- ordered MoSe0.75Te1.25 in #6: r2SCAN+rVV10 lattice constant a 5.971 Å, lattice constant b 3.452 Å, lattice constant c 14.02 Å
- Bi4SnSc5 in #87, (110) face, 6.6 Å film: r2SCAN meta-GGA work function 4.5 eV